Relaxed structures from a DFT study of Ti on La's site in La2O3 (P-3m1)

They can include metastable forms, forms that only their symmetry keeps from distorting, and reference structures, such as a clean host or a free molecule. Many lattices were held, and may come from another functional. Learned potentials proposed many of the starting structures, and made any amorphous part.

A supercell with the defect (47 La, 72 O and 1 Ti atoms, net moment 1 μB), relaxed in HSE06:
120
Lattice="0 13.6321 0 11.8057 -6.816 0 0 -6.816 -12.254" pbc="T T T"
O 4.187 -6.95 -12.181
O 1.967 -3.1 -12.178
O 11.551 -0.142 -12.163
O 7.876 -0.011 -12.241
La 9.854 -7.948 -10.75
La 0.006 -4.546 -10.788
La 3.93 -4.543 -10.784
La 1.967 -1.135 -10.75
La 1.959 5.7 -10.792
La 5.9 -7.945 -10.742
La 7.861 -4.566 -10.735
La 11.781 -4.528 -10.744
La 5.898 -1.129 -10.749
La 9.838 -1.128 -10.739
La 3.958 2.295 -10.746
La 7.886 2.251 -10.742
O 1.969 -5.668 -10.151
O 7.913 -9.119 -10.111
O 11.781 -9.092 -10.069
O 5.904 -5.654 -10.054
O 9.831 -5.679 -10.093
O 3.963 -2.275 -10.071
O 7.829 -2.311 -10.102
O 5.907 1.141 -10.102
O 1.97 1.207 -10.114
O 9.838 1.164 -10.052
O 0.017 4.531 -10.062
O 3.913 4.536 -10.071
O 5.917 -7.953 -8.275
O 9.825 -7.948 -8.314
O 0.014 -4.55 -8.311
O 3.924 -4.551 -8.311
O 7.868 -4.55 -8.283
O 11.795 -4.547 -8.293
O 1.97 -1.114 -8.285
O 5.921 -1.13 -8.316
O 9.822 -1.133 -8.268
O 3.948 2.273 -8.301
O 7.873 2.271 -8.29
O 1.964 5.716 -8.335
La 11.796 -9.088 -7.671
La 3.951 -2.272 -7.673
La 7.864 -2.282 -7.653
La 5.91 1.127 -7.654
La 1.969 1.159 -7.691
La 7.88 4.538 -7.66
La 0.015 4.559 -7.664
La 3.915 4.562 -7.671
La 1.967 7.96 -7.669
La 5.889 -5.674 -7.646
La 9.833 -5.69 -7.645
La 9.853 1.148 -7.647
O 1.983 3.454 -6.182
O 7.905 -6.816 -6.093
O 11.771 -6.833 -6.143
O 1.971 -3.37 -6.115
O 5.873 -3.385 -6.122
O 9.844 -3.431 -6.104
O 3.984 -0.005 -6.146
O 7.823 0.012 -6.083
O 5.882 3.377 -6.099
O 9.864 3.424 -6.125
O 0.02 6.811 -6.114
O 3.92 6.803 -6.115
La 11.785 -4.534 -4.671
La 1.964 -1.155 -4.712
La 3.965 2.292 -4.704
La 9.837 -7.953 -4.62
La 7.888 -4.558 -4.592
La 3.937 -4.518 -4.594
La 5.903 -1.128 -4.618
La 9.848 -1.144 -4.597
La 7.853 2.254 -4.591
La 1.972 5.698 -4.624
La 5.895 5.675 -4.598
La 0 9.106 -4.596
O 1.973 1.144 -4.14
O 7.881 -2.283 -3.959
O 9.841 1.134 -3.953
O 0.006 4.51 -3.954
O 7.859 4.531 -3.96
O 1.971 7.978 -3.958
O 5.901 7.954 -3.953
O 9.876 -5.663 -3.937
O 3.886 -2.238 -3.93
O 5.854 1.166 -3.917
O 3.936 4.505 -3.939
O 0.046 11.386 -3.936
O 7.897 -4.56 -2.156
O 9.861 -1.155 -2.161
O 5.925 -1.146 -2.213
O 1.95 -0.792 -2.154
Ti 2.019 1.115 -2.158
O 0.257 2.13 -2.176
O 3.639 2.13 -2.151
O 7.854 2.257 -2.157
O 1.966 5.713 -2.218
O 5.887 5.67 -2.163
O 9.817 5.669 -2.213
O -0.001 9.115 -2.165
O 3.938 9.119 -2.161
La 9.922 -5.701 -1.514
La 7.879 -2.28 -1.533
La 3.934 -2.207 -1.505
La 5.852 1.109 -1.498
La 9.845 1.132 -1.52
La 0.062 4.487 -1.523
La 3.881 4.525 -1.508
La 7.866 4.537 -1.532
La 1.968 7.969 -1.53
La 5.904 7.954 -1.521
La -0.001 11.421 -1.507
O 9.954 -3.479 -0.064
O 5.785 3.335 -0.076
O 1.966 10.381 -0.091
O 5.883 -3.392 -0.017
O 7.849 0.004 -0.008
O 9.856 3.418 -0.014
O 0.001 6.83 0
O 3.93 6.807 -0.022
